First-principles data

Task: estimate the r2SCAN + SOC result for Rb2H2Se in C2/c.
Answer: hole-band spin splitting 0.00 meV, k-linear spin-splitting coefficient of the valence band 0.00 eV Å, spin splitting of the conduction band 0.00 meV and k-linear conduction-band spin-splitting coefficient 0.00 eV Å

Q: What does r2SCAN + SOC give for LuYO4 in Cm, #8?
A: The hole-band spin splitting is 28 meV, the k-linear spin-splitting coefficient of the valence band is 0.11 eV Å and the spin splitting of the conduction band is 6 meV.

Task: estimate the r2SCAN + SOC result for MoLaBO6 in P2_1, #4.
Answer: hole-band spin splitting 3 meV and spin splitting of the conduction band 1 meV

Task: estimate the r2SCAN + SOC result for wurtzite magnesium monoxide.
Answer: hole-band spin splitting 0.00 meV and spin splitting of the conduction band 0.00 meV

Task: estimate the r2SCAN + SOC result for C8H9NO3 in P2_1, #4.
Answer: hole-band spin splitting 0.00 meV and spin splitting of the conduction band 0.00 meV

Task: estimate the r2SCAN + SOC result for sodium beryllium fluoride (NaBe2F5) in C2, #5.
Answer: hole-band spin splitting 0.00 meV and spin splitting of the conduction band 0.00 meV

Q: What does r2SCAN + SOC give for Nb2Co2AlBi intermetallic in I-42d, #122?
A: The hole-band spin splitting is 0.00 meV and the spin splitting of the conduction band is 1 meV.

Q: What does r2SCAN + SOC give for bismuth titanium oxide (Bi12TiO20) in I23, #197?
A: The hole-band spin splitting is 1 meV and the spin splitting of the conduction band is 140 meV.